At the rev-vdW-DF2 level, ordered Mg₀.₅Cd₀.₅PbO₂ (Pmm2) shows a v_L (polycrystal) of 2.452 km/s, a S-wave velocity of the polycrystalline material of 1.277 km/s and a θ_D from elastic constants of 163.8 K.
At the PET-OMat-S (machine-learned potential) level, the Co-Pt-Pd compound Co₆PtPd (Fm3̄m) shows a v_L (polycrystal) of 5.000 km/s, a S-wave velocity of the polycrystalline material of 2.885 km/s and a θ_D from elastic constants of 414.8 K.
According to DFT-PBEsol, the Ru-Co-Ni compound Ru₃Co₃Ni₂ (Immm) has a v_L (polycrystal) of 6.552 km/s, a S-wave velocity of the polycrystalline material of 3.651 km/s and a θ_D from elastic constants of 537.0 K.
According to DFT-r2SCAN, yttrium tin nitride (Y₃SnN) (Pm3̄m) has a v_L (polycrystal) of 5.500 km/s, a S-wave velocity of the polycrystalline material of 3.284 km/s and a θ_D from elastic constants of 386.3 K.
At the EAM (force field) level, L12 AuCu₃ shows a v_L (polycrystal) of 3.351 km/s, a S-wave velocity of the polycrystalline material of 1.413 km/s and a θ_D from elastic constants of 201.3 K. As measured, it has a Debye temperature of 285 K (ordered L1_2, calorimetric).
According to PET-OMat-S (machine-learned potential), palladium nickel sulfide (PdNi₃S₄) (P4̄3m) has a v_L (polycrystal) of 3.970 km/s, a S-wave velocity of the polycrystalline material of 2.145 km/s and a θ_D from elastic constants of 279.1 K.
At the PET-MAD-S 1.6 (machine-learned potential) level, zirconium tantalum carbide (Zr₃TaC₄) (Pm3̄m) shows a v_L (polycrystal) of 7.170 km/s, a S-wave velocity of the polycrystalline material of 4.345 km/s and a θ_D from elastic constants of 615.4 K.
At the DFT-r2SCAN level, the Nb-Co-Pt compound NbCo₂Pt (P4/mmm) (cell parameters taken from VCo₂Pt) shows a v_L (polycrystal) of 6.352 km/s, a S-wave velocity of the polycrystalline material of 3.526 km/s and a θ_D from elastic constants of 504.8 K.
At the SevenNet-l3i5 (machine-learned potential) level, scandium zirconium oxide (Sc₂Zr₂O₇) (Fd3̄m) shows a v_L (polycrystal) of 7.366 km/s, a S-wave velocity of the polycrystalline material of 3.892 km/s and a θ_D from elastic constants of 559.0 K.
At the SevenNet-l3i5 (machine-learned potential) level, the Hf-Pt compound Hf₃Pt (Pm3̄n) (cell parameters taken from Ti₃Pt) shows a v_L (polycrystal) of 5.170 km/s, a S-wave velocity of the polycrystalline material of 2.009 km/s and a θ_D from elastic constants of 268.9 K.
At the PET-OMat-S (machine-learned potential) level, MnTiF6 (Fm-3m) shows a v_L (polycrystal) of 5.597 km/s, a S-wave velocity of the polycrystalline material of 2.082 km/s and a θ_D from elastic constants of 278.1 K.
At the HISS level, the Ta-Pd compound TaPd (R3̄m) shows a v_L (polycrystal) of 4.358 km/s, a S-wave velocity of the polycrystalline material of 1.884 km/s and a θ_D from elastic constants of 249.9 K.